## H2(a) → 2 H(a) over Ru(0001) predosed with O to 11.8 atoms/nm², lateral cell area: 1.02 nm²
r2SCAN+rVV10//rev-vdW-DF2 results
remark: the same calculation in rev-vdW-DF2 missed its lab check on clean surfaces' barriers
reverse barrier height, E_b,rev, from products at infinite separation on the surface: 0.51 eV
E_a,app (from the gas-phase reactant): 0.01 eV

## elementary step Si2H6* → SiH3SiH2* + H* on (CH3)3CN-covered Mo(110) with 1.7 preadsorbed (CH3)3CN per nm², lateral cell area: 1.75 nm²
optB88-vdW//rev-vdW-DF2 results
remark: the same calculation in rev-vdW-DF2 missed its lab check on clean surfaces' barriers; the saddle is mainly another motion than the bond's breaking
reverse barrier height, E_b,rev, from products at infinite separation on the surface: 2.76 eV
E_a,app (from the gas-phase reactant): -0.36 eV

## the reaction HCOOH* → HCOO* + H* on Rh(111) precovered with 9.9 CO per nm², 1.01 nm² cell
RPBE//rev-vdW-DF2 results
remark: the barrier may be too high, as the path starts above the reactants' lowest state
reverse barrier height, E_b,rev, from products at infinite separation on the surface: 0.54 eV